{"compound": "amorphous InGaZnO₄ with a low mass density of 5.24 g cm⁻³", "system": "O atom (bonded to 1 In and 2 Ga; 2.76 Å from the defect) at an O vacancy (charge 0; the missing O was bonded to 1 Ga and 2 Zn; nearest metals Zn at 1.4 Å, Zn at 1.6 Å, Ga at 1.6 Å, Zn at 3.5 Å and Ga at 3.6 Å)", "method": "HSE06 on r²SCAN geometries", "remark": "such values missed their lab check; a learned potential made the glass", "electric quadrupole coupling constant C_Q of the O-17 nucleus [MHz]": 5.55}
{"compound": "α-cristobalite SiO₂(101) surface with 4.9 single silanol groups per nm²", "system": "band of the O-H stretch of weakly hydrogen-bonded OH bonded to Si (one mode per cell) at the reacting site before the step O-H* + Hf(MeCp)2Me(OMe) → O-Hf(MeCp)2(OMe)* + CH4, 1.6 nm² cell", "method": "DFT (PBEsol)", "remark": "not checked against measurements", "infrared intensity per cell for polarization perpendicular to the surface [km/mol]": 15}
{"compound": "monoclinic HfO2", "space_group": "P21/c", "system": "interstitial Ru, net spin 0 μB at charge 0 and 1 μB at charge -1, in a metastable form at charge 0", "method": "DFT (r2SCAN)", "remark": "one charge is never the lowest (negative U)", "ΔQ in the one-dimensional configuration coordinate diagram (0/-1) [amu^½ Å]": 4.43, "maximum atomic displacement between charge states 0 and -1 [Å]": 0.54}
{"compound": "amorphous HfF4", "system": "reaction HfCl* + 3 F* → Hf vacancy + HfF3Cl(g) at a top Hf atom (originally bonded to 6 F), 1.39 nm² cell", "method": "rev-vdW-DF2//r²SCAN+rVV10", "remark": "not checked against measurements; one site of one small amorphous model", "energy to desorb the etch product [eV]": 2.22}
{"compound": "the reaction CH3CCC(CH3)O* → CH3CCCCH3* + O* on Al/Rh-terminated RhAl(110)", "method": "rev-vdW-DF2", "d(C–O) at the transition state for the bond being cleaved [Å]": 1.97, "abs(ν_imag) at the TS, rigid slab [cm^-1]": 389, "net atomic Bader charges summed over the adsorbate in the transition state [e]": -2.11, "ZPE correction to the forward barrier [eV]": -0.08}
{"compound": "RuTi", "space_group": "Pm-3m", "system": "slip by 1/2[11-1] on (112)", "method": "RPBE on r²SCAN geometries", "remark": "not checked against measurements", "γ_us (normal relaxation only) [mJ/m²]": 1537, "γ-surface energy at the full slip vector, atoms relaxed only perpendicular to the slip plane [mJ/m²]": 1314}
{"compound": "otherwise H-covered Si(001)-2×1", "system": "band of the Si-Cl stretch of Cl bonded to Si (2 modes per cell) at the reacting site after the step SiH2Cl2(g) → SiH2Cl* + Cl* (at the two atoms of one dimer (bare Si and bare Ge)), 2.4 nm² cell", "method": "r²SCAN+rVV10", "remark": "not checked against measurements; this method's intensities are noisy on Si and Ge, and weak ones by twofold or more; the product may have lower forms", "infrared intensity per cell for polarization perpendicular to the surface [km/mol]": 57}
{"compound": "hydroxylated α-Al2O3(0001), with 15.3 bridging OH per nm²", "system": "band of the rock of CH3 bonded to Si (mixed with the antisymmetric Si-C stretch of CH3 bonded to Si; the 3rd highest in wavenumber of 3 such; 2 modes per cell) at the reacting site after the step O-H* + SiMe3(NMe2) → O-SiMe3* + HNMe2, 1.4 nm² cell", "method": "rev-vdW-DF2", "remark": "such values missed their lab check in r2SCAN+rVV10; the product may have lower forms", "intensity-weighted centroid of the harmonic frequencies [cm^-1]": 648}
{"compound": "intermediate in the aqueous oxidation of the Ge-Si bond of GeH(GeH3)2-SiH3 (a cluster model of SiGe) by H2O2", "system": "3 further explicit waters, etchant at 1 mol/L, multistep oxidation; at this point: with the bond whole", "method": "ωB97M-V/SMD//B3LYP-D4", "WBI of the Ge–Si bond to the leaving group": 0.91, "IAO net charge q(Ge) of the central atom [e]": -0.06, "IAO charge q(Si) of the leaving atom [e]": 0.56}
{"compound": "monoclinic ZrO2", "space_group": "P21/c", "system": "Pb on Zr's site, charge -2", "method": "DFT (r2SCAN)", "remark": "such values missed their lab check", "defect-induced change in the 1s binding energy of one oxygen atom 3.6 Å from the center of the defect (initial-state model, relative to the perfect crystal) [eV]": -0.36, "defect-induced change in the 1s binding energy of one oxygen atom 4.6 Å from the center of the defect (initial-state model, relative to the perfect crystal) [eV]": -0.58}
{"compound": "gas-phase dissociation Zr(OtBu)4⁺ → Zr(OtBu)3⁺ + OtBu", "method": "ωB97M-V//ωB97X-D3(BJ)", "remark": "not checked against measurements", "D(0 K) [eV]": 2.09}
{"compound": "amorphous mixed oxide of indium, gallium and zinc in the atomic proportions 2:1:1", "system": "O atom (neighbours Ga at 1.85 Å (which has 5 O), In at 2.08 Å (6 O), In at 2.13 Å (6 O)), defect-free, quenched sample 2, 1 eV broadening, energy scale calibrated to ZnO's measured peak", "method": "r²SCAN with half a core hole", "remark": "not checked against measurements; a learned potential made the glass", "O K-edge absorption cross section at the 1st of 4 peaks [Mb]": 1.10, "oxygen K-edge photoabsorption cross section at peak 2 of 4 [Mb]": 0.66, "absolute height of the 3rd of 4 oxygen K-edge absorption peaks [Mb]": 0.85, "maximum cross-section of the 4th of 4 peaks in the O K-edge absorption spectrum [Mb]": 0.96}
{"compound": "carbon-doped ZrO₂, monoclinic P21/c polymorph, 6.25% cation-site doping", "system": "stress-free, one quasi-random Zr30C2O64 cell", "method": "hybrid DFT (HSE06)", "remark": "not checked against measurements", "shortest lattice parameter of the pseudocubic cell [Å]": 5.170, "intermediate axis length of the pseudocubic unit cell [Å]": 5.176, "longest pseudocubic lattice constant [Å]": 5.328}
{"compound": "5-layer stack of WS2 in AbA BcB CaC BcB AbA stacking", "system": "sites lettered from the bottom, anions in capitals", "method": "DFT (LDA)", "remark": "not checked against measurements", "vertical distance between the adjacent surface atomic planes of layers 1 and 2, counted from the bottom [Å]": 2.937, "vertical distance between the adjacent surface atomic planes of layers 2 and 3, counted from the bottom [Å]": 2.942, "vertical distance between the adjacent surface atomic planes of layers 3 and 4, counted from the bottom [Å]": 2.942, "vertical distance between the adjacent surface atomic planes of layers 4 and 5, counted from the bottom [Å]": 2.937}
{"compound": "(0001)-oriented β-Si₃N₄ with surface concentrations of 6.0 × 10¹⁴ NH₂/cm² and 6.0 × 10¹⁴ NH/cm²", "system": "C atom (in C4H10Al; bonded to 2 H, C and Al; one of 2 alike) of the adsorbed product of the step N-H* + AlEt3 → N-AlEt2* + C2H6, coverage 0.67 per nm²", "method": "PBEsol ΔSCF on r²SCAN+rVV10 geometries", "remark": "not checked against measurements; the product may have lower forms", "C 1s CLS (ref. C bonded to 2 H, C and Al in AlEt3 gas) [eV]": -2.53}
{"compound": "tetragonal P42/nmc HfO₂ co-doped with Gd on 6.25% of cation sites and F on 3.12% of anion sites", "system": "stress-free, one quasi-random Hf30Gd2O62F2 cell", "method": "DFT (LDA)", "remark": "not checked against measurements; the tetragonal cell is distorted, and is tetragonal only on average", "shortest lattice parameter of the pseudocubic cell [Å]": 5.037, "intermediate axis length of the pseudocubic unit cell [Å]": 5.047, "longest pseudocubic lattice constant [Å]": 5.125}